At the PBEsol ΔSCF on r²SCAN geometries level, a Pt atom (bonded to 1 O at 2.02 Å and 9 Pt at 2.62 to 3.04 Å; bonded to the added O; 2.3 Å into the electrode from the electrode's outer plane) at interstitial O (2.9 Å into the electrode from the electrode's outer plane) in a stack of Pt(111)/a-HfO2/Pt(111) (remark: atoms' shifts narrowly missed their lab check; one small model of the interface; the stack has a lower, rebuilt form; includes a wider rearrangement of the stack) shows a core-level Pt 4f binding-energy shift (relative to the same atom without the defect) of 0.45 eV, an initial-state part of the Pt 4f shift (relative to the same atom without the defect) of 0.33 eV and a final-state (screening) part of the Pt 4f shift (relative to the same atom without the defect) of 0.12 eV.